When HfZrO4 (space group P-1) is calculated with r²SCAN+rVV10, the formation enthalpy is -3.83 eV per atom.
When orthorhombic HgZn2Te2S (space group Cmc21) is calculated with r²SCAN+rVV10, the volume is 26.9 Å³ per atom.
When the (221) surface of orthorhombic Gd3AlO6 (space group Cmc21) is calculated with r2SCAN (remark: may be polar), the surface formation energy is 1.26 J m⁻².
When rhombohedral Rb3(CO3)F (space group R-3c) is calculated with TASK, the calculated energy difference ΔE_g between the smallest direct and fundamental band gaps in TASK is 0.09 eV.
When monoclinic SrMn4O8 (space group C2/m) is calculated with HSE06, the formation enthalpy is -2.01 eV per atom.
When chalcopyrite BeSiAs2 is calculated with r2SCAN, the calculated band gap is 1.32 eV.
When tetragonal SrAu3Si (space group P4/nmm) is calculated with r2SCAN, the shear modulus is 26 GPa and the elastic modulus is 72 GPa.
When Ag3BiTe3 (space group R-3) is calculated with AMSET (on r²SCAN's bands), the electron mobility in the cell is 53.2 cm²/Vs and the μ_p in the cell is 31.6 cm²/Vs.
We ran r2SCAN on hexagonal lithium calcium orthophosphate (space group P61) and found that its formation enthalpy is -2.91 eV per atom.
We ran r2SCAN on hexagonal HfSn2 (space group P6222) and found that its formation enthalpy is -0.26 eV per atom.
When LaMgAg (space group P-62m) is calculated with r2SCAN, the net spin moment is 0.00 μ_B/atom.
We ran HSE06 on YAG (Y3Al5O12) (space group Ia-3d) and found that its net spin moment is 0.00 μ_B/atom.
We ran r2SCAN on the (111) surface of cubic Mn23C6 (space group Fm-3m) and found that its work function φ is 4.07 eV.
When the (001) surface of tetragonal GdCoGa5 (space group P4/mmm) is calculated with r2SCAN, the surface formation energy is 1.12 J m⁻².
We ran r2SCAN on hexagonal V2SiC (space group P63/mmc) and found that its bulk modulus B_0 is 220 GPa.
We ran r2SCAN on the (30-31) surface of hexagonal iron monostannide and found that its surface formation energy is 1.11 J m⁻².
We ran r2SCAN on tetragonal Ba3FeSbO7 (space group I4mm) and found that its bulk modulus B_0 is 100 GPa.
We ran r2SCAN on hexagonal ScNi3Ge2 (space group P63/mmc) and found that its shear modulus is 41 GPa and its elastic modulus is 113 GPa.
We ran the RPA on the volume (on r²SCAN's orbitals) on cubic LiPtH3 (space group Pm-3m) and found that its RPA atomic volume is 8.68 Å³ per atom.
We ran r2SCAN on monoclinic Li2AgF4 (space group C2/c) and found that its calculated band gap is 1.16 eV.
When tetragonal CaCu2O4 (space group I41/a) is calculated with HSE06, the calculated band gap is 2.29 eV.
When tetragonal Sr4Bi2O (space group I4/mmm) is calculated with r²SCAN0, the volume is 31.3 Å³ per atom.
When orthorhombic MgOsO4 (space group Cmmm) is calculated with r2SCAN, the bulk modulus B_0 is 168 GPa.
When orthorhombic Ti3Ni3Zn2Ga (space group Amm2) is calculated with r2SCAN, the shear modulus is 71 GPa and the elastic modulus is 184 GPa.